formula, space group, case, functional, remark, result
MoCo2Ni, I-4m2, "Fe substituting for Mo, 1 in 9", DFT (PBEsol), -, substitution energy 0.3 eV
Nb3Mo2Ru, -, "film with its surfaces parallel to the (010) planes, about 14 Å thick ({110} on the underlying cubic axes), with Pt for the outermost Ru", HSE06 hybrid DFT, doubtful, density of states within about 0.2 eV of the Fermi level 0.540 states/eV per atom